r²SCAN run on oxygen vacancy (V_O) in low-density amorphous InGaZnO4 (ρ = 5.53 g/cm³), 168-atom supercell, sample 1 (remark: a learned potential made the glass; not checked against measurements) finished: activation energy for long-range migration out of the deepest trap site, charge +2 = 1.43 eV